At the DFT (r2SCAN) level, BaSrPtO3 (space group C2/m) shows a calculated Eg^dir of 1.276 eV.
At the HSEsol level, the (10-11) surface of MgZn2N2 (space group P-3m1) (5.1 Å film) shows a calculated Eg^dir of 1.217 eV.